alpha-quartz SiO2 in P3221, Mg on Si's site next to N on O's site, in its lowest form at each charge; DFT-HSE06 (remark: the supercell may bias an open shell's anisotropy; depends on the cell's size; its two charges lie on unlike sites or axes; it may have changed its form; not checked against measurements); transition level above the valence band top at +2% biaxial strain in the (001) plane (+1/0) 2.667 eV